Calculated properties

We ran r2SCAN on a tungsten dopant on a titanium site (W_Ti) in rhombohedral CrTiN2 in R-3m, no. 166 (substitution level 1/7) and found that its ΔE_sub is 4.3 eV.

When an indium dopant on a lead site (In_Pb) in rhombohedral Li4Au2GaPb in R3m, no. 160 (substitution level 1/4) is calculated with PBE+D3, the ΔE_sub is -0.5 eV.